Computed values

[HISS] Si, nickel interstitial defect paired with a substitutional nitrogen impurity, total magnetization (μB): 0 for q = +1, 1 for q = 0, metastable minimum for q = 0: mass-weighted atomic displacement between the relaxed +1 and 0 charge states = 3.28 amu^½ Å, largest atomic displacement between the +1 and 0 charge states = 0.30 Å
[hybrid DFT (HSE06)] 3C-SiC [F-43m], Cu on Si's site, 3C polytype, charge +1, spin 1, about C3v symmetry, nucleus: Cu with 4 C at 2.00 to 2.03 Å, part of the defect and with the most spin (remark: not checked against measurements): copper-63 quadrupolar coupling constant = -52.5 MHz, electric field gradient asymmetry parameter = 0.00
[HSE06 on r2SCAN geometries] amorphous InGaZnO4 cooled from the melt at 3 K/ps, O atom (bonded to 2 In, 1 Ga and 1 Zn; 2.73 Å from the defect) at interstitial H (charge +1; as a hydroxyl; nearest metals Zn at 2.3 Å, Zn at 2.4 Å, Zn at 2.5 Å, Ga at 2.6 Å and In at 2.9 Å) (remark: such values missed their lab check; a learned potential made the glass; includes a lasting rearrangement of the glass): ¹⁷O quadrupole coupling constant (C_Q) = 3.28 MHz
[HSE06-D3(BJ)//r2SCAN+rVV10] Si(001)-(2×1):H at −3.0% in-plane strain, neutral N atom on Si's site, 2.22 nm² supercell (remark: r2SCAN+rVV10 missed its lab check; includes a rearrangement of the surface; the dopant has lost some of that site's bonds): ΔE_seg, 9th-to-2nd-layer, negative = favorable = -0.75 eV
[DFT (r2SCAN)] AlAs, hydrogen interstitial defect paired with an arsenic vacancy, charge -2, atom: Al with 1 H at 1.84 Å, 2 Al at 2.66 to 2.67 Å and 3 As at 2.67 to 2.92 Å, part of the defect: Al Bader charge q (ground state) = 1.52 e, defect-induced change in the Bader charge on aluminum = -0.47 e
[r2SCAN+rVV10//rev-vdW-DF2] dissociation step *CH2CN → *CH2 + *CN on the (100) facet of HfN terminated by both Hf and N (remark: the same calculation in rev-vdW-DF2 missed its lab check): activation energy (Ea) relative to the adsorbed reactant state = 1.45 eV
[optB86b-vdW] a parallel bilayer of GaSe-type AlS on GaS in AbbA BccB stacking, sites lettered from the bottom, anions in capitals, strained to a common lattice (remark: not checked against measurements): valence-band maximum (VBM) vs. vacuum above the slab = -6.144 eV, E_CBM − E_vac (top side) = -4.294 eV
[rev-vdW-DF2] bare Ti(0001) substrate, ordered monolayer of the carboxylic acid C7H6O2 (R-COOH → RCOO* + ½ H2, R = phenyl), 2-molecule cell, 3.85 molecules/nm² (remark: not checked against measurements; r2SCAN+rVV10's magnetism here may be an artefact; a carboxylate has bent over, and binds through its carbon too; without spin, though the layer may be magnetic): grafting energy per molecule from the vapour onto the ungrafted surface (favourable when negative) = -5.12 eV, grafting energy per unit area from the vapour onto the ungrafted surface (negative = favourable) = -19.7 eV/nm²
[HSE06 ΔSCF on r2SCAN+rVV10 geometries] hydroxylated anatase TiO2(001) at a terminal OH coverage of 4.7 nm⁻², N atom (in C6H16N, which has no bond to the surface; bonded to H and 3 C; donating an H bond to O) of reacted NEt3 (turned into C6H16N (with H from the slab, with no bond to the surface)), at a coverage of 0.78/nm² (remark: the real surface's full reconstruction is left out; other products may be lower): N 1s core ionization energy (relative to the vacuum level of the surface with no adsorbate, calibrated using one experimental peak) = 407.37 eV
[r2SCAN+rVV10] layered hexagonal (held flat) BeO with Zn on 25% of the cation sites, stress-free, one quasi-random Be36Zn12O48 cell: average Bader charge of Be = 1.76 e, average Bader charge of Zn = 1.30 e, average Bader charge of O = -1.65 e
[harmonic transition-state theory on optB88-vdW//rev-vdW-DF2] the reaction Rh(hfac)(CO)2* + H* → Rh(CO)2* + Hhfac* on Rh(211), Hhfac: hexafluoroacetylacetone (enol), hfac: hexafluoroacetylacetonate (remark: the same calculation in rev-vdW-DF2 missed its lab check on barriers; only an estimate, as no saddle converged): log10 of the forward rate coefficient in s⁻¹ per surface site at 200 °C, for unit coverages of the reactants = 3.2, log10 of the forward rate coefficient in s⁻¹ per surface site at 300 °C, for unit coverages of the reactants = 4.9, log10 of the forward rate coefficient in s⁻¹ per surface site at 400 °C, for unit coverages of the reactants = 6.2, log₁₀(k_−1/s⁻¹), reverse step, per site with θ = 1 for each reacting adsorbate, T = 300 °C = 5.3
[PBE0-D3(BJ) on r2SCAN+rVV10 geometries] glassy HfSiO4, reaction Si-O + CH3OH → Si-OCH3 + H-O of one molecule with one Si-O bond, for one 1.6 Å Si–O bond chosen for a low-energy transition state, attacked Si bonded to 4 O, leaving O bonded to 1 Si and 1 Hf with a bond angle of 151° (remark: not checked against measurements; a learned potential made the glass; other bonds change too; the search is unsure in glasses with a metal): relative energy ΔE of the reactant complex (free gas + empty glass = 0) = -1.02 eV
[hybrid DFT (HSE06)] m-O2Zr, barium atom occupying a zirconium lattice site, total magnetization (μB): 0 for q = 0, 1 for q = -1 (remark: one charge is never the lowest (negative U)): (0/-) charge transition level above the VBM = 1.76 eV, (0/-) charge transition level below the CBM = 3.53 eV
[ωB97X-D3(BJ)] product complex of the gas-phase protolysis Ru(CH2CHCH2)2(cod) + HCl → Ru(CH2CHCH2)(cod)Cl + CH3CHCH2, singlet; cod: 1,5-cyclooctadiene: distance between the H and C atoms that become bonded in the reaction = 1.10 Å, Mayer bond order (MBO) of the H–C bond created during the reaction = 0.95
[r2SCAN on PBEsol geometries] Al3Sc [Pm-3m, No. 221], randomly distributed substitutional Ge on Al sites, 8% of Al sites, equivalent to 5.8 per 100 total lattice sites: rough proportion of the projected density of states (PDOS) at the Fermi energy due to scandium = 64 %, rough proportion of the projected density of states (PDOS) at the Fermi energy due to aluminum = 29 %, rough proportion of the projected density of states (PDOS) at the Fermi energy due to germanium = 7 %
[ωB97M-V/SMD//B3LYP-D4] hydrolytic cleavage of the silicon–carbon bond of the low-k organosilicate model compound Si(CH3)(OH)2-CH3 by H3O⁺ in aqueous acid, with 3 extra water molecules treated explicitly, 1 mol L⁻¹ etchant, via a dissociative pathway (remark: this method missed its lab check; the change with temperature is unreliable; probably too high, as the hydronium must stay beside the bond): activation free energy at 80 °C (largest rise from the reactants or any earlier minimum) = 172.8 kJ/mol, log10 of the per-bond transition state theory rate in s⁻¹ at 80 °C in 1 M etchant = -12.7, activation free energy at 160 °C (largest rise from the reactants or any earlier minimum) = 188.6 kJ/mol, log10 of the per-bond transition state theory rate in s⁻¹ at 160 °C in 1 M etchant = -9.8
[a mean-field microkinetic model on r2SCAN+rVV10//rev-vdW-DF2 (worse than guessing on published processes)] thermal ALD of Mo on Mo(321) using bis(ethylbenzene)molybdenum followed by H2O, doses: 10 Pa for 2 s then 100 Pa for 10 s, with 5 s purges, PhEt: ethylbenzene (remark: this model missed its lab check; every site acts as a step edge in the model; the precursor already loosens a ligand as it lands; the model has no sink for the precursor's carbon, so any that stays limits growth; saturation is unsure, as dense layers rebuild the surface; self-limited growth): net areal density of Mo atoms added per cycle at 400 °C = 1.5 atoms/nm²
[r2SCAN+rVV10] a shorted capacitor of wurtzite Zn0.67Mg0.33O (0001) between Ta(110) electrodes, 8 cation planes thick, ordered alloy with zigzag chains of the rarer cation, bcc Ta strained to fit the film, single domain, planes counted from the interface that the polarization points away from (remark: not checked against measurements; an interface reacted): g(EF) for cation layer 7 = 0.020 per eV per cation, g(EF) for cation layer 8 = 0.059 per eV per cation
[PBEsol on HSE06 geometries] monoclinic HfO2 [P2_1/c, No. 14], tantalum atom occupying a hafnium lattice site paired with a scandium atom occupying a hafnium lattice site, charge -1, spin 1/2, about C1 symmetry, nucleus: O with 1 Ta at 2.02 Å and 2 Hf at 2.07 to 2.12 Å, 2.02 Å from the atom with the most spin (remark: the sign means little, as η is near 1): ¹⁷O quadrupole coupling constant = -1.42 MHz
[r2SCAN+rVV10] amorphous SiO2 with 4.1 OH/nm², band of the C-C stretch of CH3 bonded to C (mixed with the rock of CH3 bonded to C; the higher in wavenumber of 2 such; 2 modes per cell) at the reacting site after the step O-H* + O-Hf(NEtMe)3* → (O)2Hf(NEtMe)2* + HNEtMe (earlier: Hf(NEtMe)4 binds at O-H and loses NEtMe as HNEtMe), cell area 1.5 nm² (remark: such values missed their lab check in r2SCAN+rVV10; one small patch, and a learned potential made the glass; the product may have lower forms): harmonic freq. (intensity-weighted avg.) = 1074 1/cm
[r2SCAN ΔSCF on r2SCAN+rVV10 geometries] adsorbate-free W(110), C atom (bonded to 2 H, N and C; one of 2 alike) of intact adsorbed SiMe3(NEt2), at a coverage of 0.88/nm² (remark: its lab check passed, but had no case like this): C 1s core-level binding energy (CLBE, Fermi-level reference, aligned to one measured peak) = 285.92 eV
[r2SCAN+rVV10 on rescaled r2SCAN geometries] AlCV2 [P6_3/mmc, No. 194], boron interstitial defect, p(B2H6) = p(H2) = 1 bar, assuming no compound formation (remark: not checked against measurements): log₁₀ ceq (dissolved B atoms per host atom, T = 100 °C) = -16.8, log₁₀ ceq (dissolved B atoms per host atom, T = 400 °C) = -7.0, log₁₀ ceq (dissolved B atoms per host atom, T = 800 °C) = -2.3
[LAK ΔSCF on r2SCAN geometries] amorphous indium-gallium oxide (1:1 In:Ga), O atom (of those within 4 Å) whose 1s level changes most at interstitial H (charge -1) (remark: not checked against measurements; a learned potential made the glass; without the cell's charged background, about 0.2 eV higher per unit of positive charge; some sites include a lasting rearrangement of the glass; most sites probably have a lower form): O 1s core-level binding energy shift relative to the O average in the defect-free film, averaged over the 5 sites bonded to 3 In and 1 Ga = -0.40 eV, O 1s core-level binding energy shift relative to the O average in the defect-free film, averaged over the 11 sites bonded to 1 In and 2 Ga = -0.22 eV
[DFT (r2SCAN)] Co_i in amorphous Sc2O3, q = +3, average of the lowest-energy sites of the cells (remark: this method missed its lab check; a learned potential made the glass): minimum interatomic distance to Co = 1.77 Å
[harmonic transition-state theory on r2SCAN+rVV10//rev-vdW-DF2] IrO(CH2CHCH2)* dissociation to Ir(CH2CHCH2)* + O* at the (100) surface of iridium (remark: the same calculation in rev-vdW-DF2 missed its lab check on barriers): log₁₀ of the forward rate constant kf (s⁻¹) at 200 °C = 5.1, log₁₀ of the forward rate constant kf (s⁻¹) at 300 °C = 6.4, log₁₀ of the forward rate constant kf (s⁻¹) at 400 °C = 7.4, log₁₀(k_−1/s⁻¹), reverse step, per site with θ = 1 for each reacting adsorbate, T = 300 °C = 5.5
[hybrid DFT (HSE06)] MgSe8Zn7 [F-43m, No. 216], silver interstitial defect, atomically ordered alloy, each species in equilibrium with its pure elemental phase (remark: a lower state may be missing; not checked against measurements): defect formation energy with EF halfway between the VBM and CBM = 1.45 eV, stable charge state q at midgap EF = 1 e, defect formation energy at the valence band maximum (q = +1) = 0.20 eV
[r2SCAN+rVV10] GaN(10-10) whose top Ga and N atoms carry one OH and one H respectively, after adsorbing 1.0 HF per nm², 0.99 nm² surface cell (remark: a rebuilt layer, which a real surface needn't reach): Bader charge before modification (mean), lifted surface N bonded to 1 added H = -1.51 e, mean Bader charge after the modification, lifted surface N bonded to 1 H of the added atoms = -1.12 e
[LDA on r2SCAN+rVV10 geometries] wurtzite AlN(0001) film sandwiched between two Pt(111) electrodes under short-circuit boundary conditions, 8 cation planes thick, fcc Pt strained to fit the film, single domain, with 1/3 F added for each outermost cation at its top interface (remark: not checked against measurements; an electrode reconstructed; an interface reacted; such voltages were far off in lab checks, mostly with the wrong sign): top-minus-bottom electron barrier asymmetry at D = 0, expressed as a voltage = -0.49 V
[DFT (PBEsol)] NZr [Fm-3m, No. 225], sheared along [1-10] on (110) with all other stress components relaxed to a constant 2 GPa hydrostatic tension, stress and strain in excess of their hydrostatic values: true shear stress τ at γ = 1.4% = 3.05 GPa, true shear stress τ at γ = 3.5% = 7.66 GPa, true shear stress τ at γ = 7% = 15.1 GPa, true shear stress τ at γ = 10.5% = 21.4 GPa
[PBEsol on r2SCAN geometries] NV2 [P-31m, No. 162], calcium atom occupying a vanadium lattice site, chemical potentials bounded by the elemental phases or spontaneous vacancy formation, competing compounds not considered (remark: not checked against measurements): dissolution energy of Ca from bulk Ca (V-rich) = 3.12 eV, dissolution energy of Ca from bulk Ca (N-rich) = 1.44 eV
[rev-vdW-DF2] bare Cu(110) substrate, ordered monolayer of the carboxylic acid C7H6O2 (R-COOH → RCOO* + ½ H2, R = phenyl), 2-molecule cell, 3.19 molecules/nm² (remark: this kind of calculation missed its lab check; such tilts were far too large): average tail tilt angle from the surface normal = 58.5 deg
[DD-r2SCAN] zinc-blende GeSi [F-43m, No. 216], silver atom occupying a silicon lattice site, chemically ordered alloy, total spin moment of 2 μ_B in the +1 charge state and 1 μ_B in the 0 charge state (remark: the spin is unsure): mass-weighted atomic displacement between the relaxed +1 and 0 charge states = 1.24 amu^½ Å, largest atomic displacement between the +1 and 0 charge states = 0.05 Å